Calculated properties

The neutral carbon interstitial (C$_\text{i}$) in Al$_{7}$Ni$_{4}$Co$_{3}$ (space group Pm, No. 6) (28-atom cell, from the pure elements) was studied in MACE-MPA-0 (machine-learned potential), where its energy of formation equals 2.78 eV.

SnAl$_{7}$Ag$_{8}$ (space group R$\bar{3}$m, No. 166) (middle pair) was studied in DFT (r2SCAN) (remark: doubtful), where its E(pair) − E(isolated defects) equals -0.004 eV.

Within DFT-PBEsol, the (10$\bar{1}$1) surface of Ga$_{2}$Fe$_{3}$ (space group R$\bar{3}$m, No. 166) (13.5 Å film) is found to have a work function of 4.30 eV.

The (010) surface of Cs2BaI4 (space group C2/m) (10.1 Å film) was studied in TASK, where its ionization potential equals 5.94 eV.

Within hybrid DFT (HSE06), a rubidium dopant on a barium site (Rb$_\text{Ba}$) in BaSb$_{2}$P (space group C2/m, No. 12) (1 in 8) is found to have a theoretical largest energy gap near the Fermi level of 0.298 eV and a theoretical gap between the highest occupied and lowest unoccupied levels of 0.000 eV.

Pd2Sn (space group P-62m) was studied in r2SCAN+SOC (remark: doubtful), where its D(E) averaged from about 0.2 eV below to about 0.2 eV above E$_{F}$ equals 0.278 states/eV per atom.

Within HISS, a slab model of the (001) surface of CuBa$_{2}$P$_{2}$O$_{8}$ (about 13 Å thick, with Se for the outermost O) is found to have a largest local magnetic moment (spin contribution) of 0.790 μB.

Within TM, a neutral Mg vacancy in MgCd3O4 (space group Cmmm) (32-atom cell) (remark: doubtful: the moment doesn't fit the electron count, so bands are partly filled on this k-mesh) is found to have a total spin moment m$_{s}$ of the cell of 0.644 μB and a largest local magnetic moment (spin contribution) of 0.057 μB.

A neutral missing copper atom (v$_\text{Cu}$) (site 5 of 5) in Cu$_{10}$MgSr (space group Pmmm, No. 47) (24-atom cell) was studied in hybrid DFT (HSE06), where its D(E) averaged from about 0.4 eV below to about 0.4 eV above E$_{F}$ equals 0.264 states/eV per atom.

Within r2SCAN+rVV10, the (0001) surface of Fe$_{3}$As (space group P6$_{3}$/mmc, No. 194) (10.5 Å film) is found to have a net magnetization of 2.07 μB per atom.

Within PET-OMat-S (machine-learned potential), Nb3W3Mo2 (space group Immm) is found to have a formation energy from the elements of -0.07 eV atom⁻¹.

Within PET-OMat-S (machine-learned potential), Ir$_{2}$Mg$_{4}$GeSi (space group P$\bar{6}$m2, No. 187) is found to have a volume per atom of 17.3 A^3/atom.